DFT results

At the harmonic transition-state theory on RPBE//rev-vdW-DF2 level, the reaction AlH(acac)* → AlH* + acac* on Ir(111) (acac: acetylacetonate) (remark: the barrier may be far too high, as the path may not begin at the reactant's lowest pose; DFT didn't follow the whole path) shows a log₁₀ of the forward rate constant kf (s⁻¹) at 200 °C of -16.2, a log₁₀ of the forward rate constant kf (s⁻¹) at 300 °C of -11.2, a log₁₀ of the forward rate constant kf (s⁻¹) at 400 °C of -7.6 and a log10 of the reverse rate coefficient in s⁻¹ per surface site at 300 °C, for unit coverages of the reacting species of 10.5.

At the harmonic transition-state theory on RPBE//rev-vdW-DF2 level, the reaction BH3* + F* → BH2* + HF* on Mo(111) shows a log10 of the forward rate constant in s⁻¹ at 200 °C, per site at unit coverages of -1.2, a log10 of the forward rate constant in s⁻¹ at 300 °C, per site at unit coverages of 1.3, a log10 of the forward rate constant in s⁻¹ at 400 °C, per site at unit coverages of 3.1 and a log10 of the reverse rate coefficient in s⁻¹ per surface site at 300 °C, for unit coverages of the reacting species of 11.8.

According to harmonic transition-state theory on optB88-vdW//rev-vdW-DF2, the reaction Ru(tmm)(CO)3* → Ru(CO)3* + tmm* on Ru(0001) precovered with 1.9 tmm per nm² (1.59 nm² cell, tmm: trimethylenemethane) (remark: the same calculation in rev-vdW-DF2 missed its lab check on clean surfaces' barriers; DFT didn't follow the whole path; may be too fast, as any rise to the separated fragments isn't counted) has a log₁₀ of the forward rate constant kf (s⁻¹) at 200 °C of 0.1, a log₁₀ of the forward rate constant kf (s⁻¹) at 300 °C of 2.3, a log₁₀ of the forward rate constant kf (s⁻¹) at 400 °C of 3.9 and a log10 of the reactive sticking probability at 300 °C, assuming no blocking by the layer of 0.0.

At the harmonic transition-state theory on optB88-vdW//rev-vdW-DF2 level, cleavage of hydrogen from surface-bound N(CH3)2, with CH3NCH2 and H both staying adsorbed, on NiSi2(111) terminated by silicon (remark: the same calculation in rev-vdW-DF2 missed its lab check on barriers) shows a log₁₀ of the forward rate constant kf (s⁻¹) at 200 °C of 3.3, a log₁₀ of the forward rate constant kf (s⁻¹) at 300 °C of 4.9, a log₁₀ of the forward rate constant kf (s⁻¹) at 400 °C of 6.0 and a log10 of the reverse rate coefficient in s⁻¹ per surface site at 300 °C, for unit coverages of the reacting species of 9.4.

At the harmonic transition-state theory on r2SCAN+rVV10//rev-vdW-DF2 level, Rh(C2H4)(PF3)2* dissociation into Rh(PF3)2* and C2H4* on Rh(111) (remark: the same calculation in rev-vdW-DF2 missed its lab check on barriers; the slab's lower magnetic state isn't used) shows a log₁₀ of the forward rate constant kf (s⁻¹) at 200 °C of 5.4, a log₁₀ of the forward rate constant kf (s⁻¹) at 300 °C of 6.8, a log₁₀ of the forward rate constant kf (s⁻¹) at 400 °C of 7.8 and a log10 of the reverse rate coefficient in s⁻¹ per surface site at 300 °C, for unit coverages of the reacting species of 7.3.